First-principles data

the reaction Ru(CH3)Cl(CO)3* + H* → RuCl(CO)3* + CH4* on Ru(0001) | r2SCAN+rVV10//rev-vdW-DF2 (remark: the same calculation in rev-vdW-DF2 missed its lab check; a much lower path may exist) | transition-state energy relative to the separately adsorbed reactants 1.34 eV
surface reaction MoO2I2(ads) + Al(ads) → MoO2I(ads) + AlI(ads) on Mo(110) | r2SCAN+rVV10//rev-vdW-DF2 (remark: the same calculation in rev-vdW-DF2 missed its lab check) | transition-state energy relative to the separately adsorbed reactants 0.82 eV
the reaction BF* + H* → HF* + B* on Ir(211) | RPBE//rev-vdW-DF2 | transition-state energy relative to the separately adsorbed reactants 1.92 eV
the reaction RhCl3* + Si* → RhCl2* + SiCl* on Si-terminated MnP-type RhSi(011) (axes b < a < c) | r2SCAN+rVV10//rev-vdW-DF2 (remark: the same calculation in rev-vdW-DF2 missed its lab check; the saddle has no imaginary mode on a rigid slab; the barrier may be too low, as DFT didn't follow the whole path) | transition-state energy relative to the separately adsorbed reactants 0.28 eV
surface reaction CHC(ads) + O(ads) → C2(ads) + OH(ads) on Rh(111) | r2SCAN+rVV10//rev-vdW-DF2 (remark: the same calculation in rev-vdW-DF2 missed its lab check; the slab's lower magnetic state isn't used) | transition-state energy relative to the separately adsorbed reactants 1.77 eV
surface reaction CH3C(O)O(ads) + O(ads) → CH2C(O)O(ads) + OH(ads) on Ni(111) | RPBE//rev-vdW-DF2 (remark: the barrier may be too low, as DFT didn't follow the whole path) | transition-state energy relative to the separately adsorbed reactants 1.77 eV
surface reaction SiH4(ads) + F(ads) → SiH3(ads) + HF(ads) on W(110) | optB88-vdW//rev-vdW-DF2 (remark: the same calculation in rev-vdW-DF2 missed its lab check; probably too high; only an estimate, as no saddle converged) | transition-state energy relative to the separately adsorbed reactants 1.33 eV
MoBr4 + SiCl3 → MoBr3 + SiBrCl3 reaction with all species adsorbed on the Si-terminated (112) surface of the tetragonal phase of MoSi2 | RPBE//rev-vdW-DF2 (remark: close to its periodic image, so may depend on the cell's size; further bonds break past the saddle) | transition-state energy relative to the separately adsorbed reactants 1.83 eV